Simulation summary

## Al_5 cluster on the clean Ti-terminated TiN(111) surface, most favorable adsorption geometry found, cluster unreacted with the surface
RPBE results
remark: the same calculation in r2SCAN+rVV10 missed its lab check; a larger cell may hold a lower, longer shape; the slab's magnetism may be an artefact
ΔE per atom relative to bulk metal: -0.58 eV
E$_{b}$/n relative to isolated gas-phase atoms (positive = bound): 3.74 eV
fragmentation energy into adsorbed clusters of 3 and 2 atoms: 1.04 eV

## isolated system of one neutral palladium atom and one neutral xenon atom, lowest state found, V(r)/(Z_1Z_2e²/4πε_0r)
scalar-relativistic r2SCAN results
remark: not checked against measurements
screening function at an interatomic distance of 0.8 Å: 0.0155
screening function at an interatomic distance of 0.9 Å: 0.0111
screening function at an interatomic distance of 1 Å: 0.00785
screening function at an interatomic distance of 1.1 Å: 0.00546
screening function at an interatomic distance of 1.2 Å: 0.00378
screening function at an interatomic distance of 1.3 Å: 0.00262

## monoclinic hafnium(IV) oxide, B$_{\mathrm{Hf}}$, total magnetization (μB): 1 for q = 0, 0 for q = -1
r2SCAN results
remark: it has rearranged away from the named sites; such values missed their lab check
effective vibrational energy ħΩ of the charge 0 state along the 0/-1 configuration coordinate: 25 meV
E$_{rel}$ (q = -1, from the q = 0 geometry): 1.24 eV
S$_{HR}$ in charge state -1, from the geometry of charge state 0: 34
effective vibrational energy ħΩ of the charge -1 state along the 0/-1 configuration coordinate: 31 meV
spectral width of the emission at T = 0 K (e⁻ capture, initial q = 0): 0.58 eV

## gas-phase association complex of HfCl$_{4}$ and Si(NH$_{2}$)(OSiH$_{3}$)$_{3}$ preceding formation of Hf(NHSi(OSiH$_{3}$)$_{3}$)Cl$_{3}$ with loss of HCl, singlet; second reactant: a molecular model of an amino group on oxide; surface modeled: silicon oxynitride
ωB97X-D3(BJ) results
S − ΣS(free reactants) at 298 K, 1 bar: -230.3 J/(mol K)
d(Hf–O) of the additional bond between the reactants: 2.33 angstrom
Mayer bond order (MBO) of the additional Hf–O bond linking the reactants: 0.28
Hirshfeld partial charge summed over the first reactant's atoms: -0.28 e

## amorphous SiO$_{2}$ surface bearing 4.1 OH groups per nm², reaction O-[C4H12NSi]* + HfCp(NMe2)3 → O-Hf(C5H5)(NMe2)2* + [C4H12NSi]NMe2 (HfCp(NMe2)3 = (cyclopentadienyl)tris(dimethylamido)hafnium) at a full inhibitor layer of bis(dimethylamino)dimethylsilane (bound by SiMe2(NMe2)2 + H* → SiC4H12N* + C2H7N; 2.1 per nm²), less one molecule per cell,, supercell area 1.45 nm², p$_{gas}$ = 10 Pa
transition-state theory on ωB97M-V//r2SCAN+rVV10 results
remark: not checked against measurements; one patch of a glass that a learned potential made; the reference layer relaxed to a lower form; the slab has a lower form; with estimated vibrations
base-10 logarithm of the per-site net rate in s⁻¹ at 150 °C, assuming no competing reactions: -15.6
base-10 logarithm of the per-site net rate in s⁻¹ at 250 °C, assuming no competing reactions: -13.2
base-10 logarithm of the per-site net rate in s⁻¹ at 350 °C, assuming no competing reactions: -11.5

## S substituting for Si at the coherent interface of C54 TiSi2(001) with O-terminated α-quartz SiO2(0001), substituting for Si 0.9 Å from the interface plane, one solute atom per 0.59 nm², matched at 1:1 surface cells, rotated by 0.1°, SiO2 strained by -2.9% and -3.4%, with a the shortest axis and c the longest
r2SCAN results
remark: not checked against measurements; an idealized interface, with no sites tried inside the SiO2; the solute relaxes over 1 Å off that site
solute segregation energy, referenced to a substitutional site in bulk TiSi$_{2}$ (negative values favour segregation): -0.68 eV

## interstitial H in amorphous InGaZnO4 (cooled at 270 K/ps), 168-atom sample no. 4
HISS results
remark: a learned potential made the glass; the activation energy is too high, to judge by measurements
long-range diffusion barrier relative to the most stable site, q = +1: 1.56 eV

## isolated system of one neutral magnesium atom and one neutral calcium atom, lowest-lying state found, central collision (b = 0), energy in the centre-of-mass frame
scalar-relativistic r2SCAN results
remark: not checked against measurements
internuclear separation at closest approach for E = 1000 eV: 0.4176 angstrom
internuclear separation at closest approach for E = 3000 eV: 0.2555 angstrom

## amorphous Ga2O3, O atom (bonded to 3 Ga; 3.17 Å from the defect) at an O vacancy holding one H (charge +1; as H on metal; the missing O was bonded to 3 Ga; nearest metals Ga at 1.7 Å, Ga at 2.0 Å, Ga at 2.0 Å, Ga at 2.9 Å and Ga at 3.1 Å)
r2SCAN results
remark: such values missed their lab check; a learned potential made the glass
¹⁷O NMR quadrupolar coupling parameter C_Q: 5.18 MHz
EFG tensor asymmetry: 0.38

## amorphous oxide with a metal composition of In:Ga:Zn = 2:1:2, Zn atom (with a share of the trapped electrons; neighbours O at 1.94, 1.99 and 2.03 Å; nearest metal In at 2.56 Å; 1.8 Å from the defect) at an O vacancy (charge 0; the missing O was bonded to 2 In and 2 Zn; nearest metals Zn at 1.8 Å, In at 1.9 Å, Zn at 2.2 Å, In at 2.5 Å and In at 2.9 Å)
r2SCAN results
remark: such values missed their lab check; a learned potential made the glass; it may ionize in a larger cell; the sign means little, as η is near 1
⁶⁷Zn quadrupole coupling C_Q (eQV_zz/h): 19.3 MHz
EFG tensor asymmetry: 0.99

## iridium monosilicide (Pnma, orthorhombic), unsupported nanowire of diameter 0.58 nm with its axis along [010], made, 6 atoms per unit cell, composition Ir$_{3}$Si$_{3}$, T = 300 K, transport along the wire axis
PBEsol + non-self-consistent spin-orbit coupling on rescaled r2SCAN geometries results
remark: not checked against measurements; its moments gain little, and may vanish with more k-points; run without spin, though it may be magnetic
ballistic conductance: 2.61 G₀
ballistic conductance normalised to cross-sectional area: 0.780 ×10¹⁵ S/m²
specific ballistic conductance (G/A) divided by its bulk value: 1.15
conductivity relative to bulk at the same constant relaxation time: 0.678

## (O$_{2}$)_i in amorphous In–Ga–Zn–O (In:Ga:Zn = 1:1:2), void-adjacent site whose q = 0 configuration is triplet O$_{2}$ with neither O metal-bound
DD-PBE0 results
remark: a learned potential made the glass; not checked against measurements, and a related check on crystals missed; one site in one model
E$_{CBM}$ - E(0/-2): 0.72 eV
E$_{CBM}$ - E(0/-1): 0.98 eV
E$_{CBM}$ - E(-1/-2): 0.46 eV